First-principles data

Compound & Symmetry & Case & Theory & Displacement of P off the lattice site [Å] \\
\hline
Cu & Fm-3m & complex of an interstitial O atom and a substitutional P_Cu defect, 108-site supercell, pair separation 3.98 Å, 1 common host neighbor, O coordinated by 6 Cu & DFT (r2SCAN) & 0.04 \\